Computed values

r²SCAN run on RuBa₂K₃O₆ (No. 12) finished: mean atomic volume = 17.6 Å³/atom